Computed values

Formula & Space group & Functional & Remark & Result \\
\hline
NiAs-type IrSn & - & PET-OMAD-S (machine-learned potential) & - & elastic modulus C$_{44}$ 104.3 GPa; Poisson's ratio (Voigt–Reuss–Hill average) 0.360; polycrystalline longitudinal sound velocity 4.157 km s⁻¹; polycrystalline transverse sound velocity 1.943 km s⁻¹; Debye temperature (elastic) 243.4 K \\
Cu5Sn2 & P4/mmm & MACE-MPA-0 (machine-learned potential) & - & elastic modulus C$_{44}$ 40.98 GPa; Poisson's ratio (Voigt–Reuss–Hill average) 0.381 \\
Hf$_{4}$GaSnN$_{2}$ & P$\bar{6}$m2, #187 & MACE-MPA-0 (machine-learned potential) & - & elastic modulus C$_{44}$ 84.59 GPa; Poisson's ratio (Voigt–Reuss–Hill average) 0.290; polycrystalline longitudinal sound velocity 4.429 km s⁻¹; polycrystalline transverse sound velocity 2.408 km s⁻¹; Debye temperature (elastic) 316.5 K \\
Ag5Co & P4/mmm & PET-OMat-S (machine-learned potential) & - & elastic modulus C$_{44}$ 40.86 GPa; highest Γ-point phonon frequency of the simulation cell 195.2 1/cm; Poisson's ratio (Voigt–Reuss–Hill average) 0.363; polycrystalline longitudinal sound velocity 3.681 km s⁻¹; polycrystalline transverse sound velocity 1.705 km s⁻¹; Debye temperature (elastic) 223.7 K \\
CuSc$_{2}$O & R3m, #160 & SevenNet-l3i5 (machine-learned potential) & doubtful: it relaxed to a cell whose proportions differ from the given one's by over 8% & elastic modulus C$_{44}$ 58.68 GPa; Poisson's ratio (Voigt–Reuss–Hill average) 0.373; polycrystalline longitudinal sound velocity 7.406 km s⁻¹; polycrystalline transverse sound velocity 3.337 km s⁻¹; Debye temperature (elastic) 447.0 K \\
CaAuAs & P6$_{3}$mc, #186 & DFT (r2SCAN) & doubtful & elastic modulus C$_{44}$ 24.27 GPa; Poisson's ratio (Voigt–Reuss–Hill average) 0.298; polycrystalline longitudinal sound velocity 3.811 km s⁻¹; polycrystalline transverse sound velocity 2.045 km s⁻¹; Debye temperature (elastic) 241.2 K \\
AgAl$_{4}$Si & I4$_{1}$/amd, #141 & SevenNet-0 (machine-learned potential) & - & elastic modulus C$_{44}$ 10.17 GPa; Poisson's ratio (Voigt–Reuss–Hill average) 0.457 \\
CsKSbH & P3m1 & MACE-MPA-0 (machine-learned potential) & - & elastic modulus C$_{44}$ 5.97 GPa; Poisson's ratio (Voigt–Reuss–Hill average) 0.289; polycrystalline longitudinal sound velocity 2.562 km s⁻¹; polycrystalline transverse sound velocity 1.395 km s⁻¹; Debye temperature (elastic) 138.0 K \\
PtTeO$_{4}$ & I$\bar{4}$, #82 & PET-MAD-S 1.6 (machine-learned potential) & - & elastic modulus C$_{44}$ 20.36 GPa; Poisson's ratio (Voigt–Reuss–Hill average) 0.253; polycrystalline longitudinal sound velocity 2.949 km s⁻¹; polycrystalline transverse sound velocity 1.695 km s⁻¹; Debye temperature (elastic) 226.7 K \\
CsRb2Au3 & P4/mmm & PET-OMat-S (machine-learned potential) & - & elastic modulus C$_{44}$ 6.90 GPa; Poisson's ratio (Voigt–Reuss–Hill average) 0.251; polycrystalline longitudinal sound velocity 1.796 km s⁻¹; polycrystalline transverse sound velocity 1.036 km s⁻¹; Debye temperature (elastic) 101.4 K \\
ScAgCuSn & F-43m & hybrid DFT (HSE06) & - & elastic modulus C$_{44}$ 52.95 GPa; Poisson's ratio (Voigt–Reuss–Hill average) 0.367 \\
Rb2Mg2SbBi & P4mm & PET-OMat-S (machine-learned potential) & - & elastic modulus C$_{44}$ 9.77 GPa; Poisson's ratio (Voigt–Reuss–Hill average) 0.233; polycrystalline longitudinal sound velocity 2.850 km s⁻¹; polycrystalline transverse sound velocity 1.682 km s⁻¹; Debye temperature (elastic) 168.0 K \\